Computed values

cleavage of the W–O bond by aqueous OH⁻ in the WO2(OH)-OWO2OH cluster model of WO3, reactants plus 3 explicit H2O, etchant conc. 1 M, hydrolysis route
functional: ωB97M-V/SMD//B3LYP-D4
remark: this method missed its lab check; the change with temperature is unreliable; the vibrations don't confirm a saddle; the metal has fewer neighbors than in many solids, so may react far more easily than its film; the metal may hold too few waters; ωB97M-V's barriers on metals are below measured ones; forms with a further bridge, which can be much lower, were left out
Δ‡G at 80 °C (greatest increase from the reactants or any preceding local minimum): 35.6 kJ mol⁻¹
log10 of the reaction rate per bond in 1/s from the Eyring equation at 80 °C with 1 M etchant: 7.6